DFT results

A substitutional Zr impurity at the Si site (Zr_Si) in zinc-blende Ge0.5Si0.5 (ordered approximant, 1e20 defects/cc, charge state 0, Zr in its relaxed off-site position) was studied in r2SCAN + T-matrix and Boltzmann transport (remark: this method missed its lab check; the real, disordered material conducts heat much less well), where its decrease in the lattice contribution to the thermal conductivity at 300 K equals 73 % and its thermal resistivity increment ΔW (300 K) equals 21 m K/kW.